Within HSE06 on r2SCAN geometries, the O atom (of those within 4 Å) whose 1s level changes most at an O vacancy holding one H (charge -1; with two electrons trapped on metals) in amorphous In-Ga-Zn oxide (In:Ga:Zn = 1:2:1) (remark: such values missed their lab check; a learned potential made the glass; some sites may ionize in a larger cell; some sites aren't minima in HSE06; some sites include a lasting rearrangement of the glass; most sites are probably less stable than at charge +1) is found to have a size of the quadrupole coupling C_Q of ¹⁷O (mean over 28 sites) of 4.42 MHz, a size of the quadrupole coupling C_Q of ¹⁷O (lowest of 28 sites) of 1.23 MHz, a size of the quadrupole coupling C_Q of ¹⁷O (highest of 28 sites) of 6.14 MHz, a scatter (1σ) of the size of the quadrupole coupling C_Q of ¹⁷O (over 28 sites) of 1.22 MHz, a size of the quadrupole coupling C_Q of ¹⁷O (mean over the 5 sites where it's bonded to 2 Ga and 1 Zn) of 5.04 MHz and a size of the quadrupole coupling C_Q of ¹⁷O (mean over the 5 sites where it's bonded to 1 In and 2 Ga) of 5.40 MHz.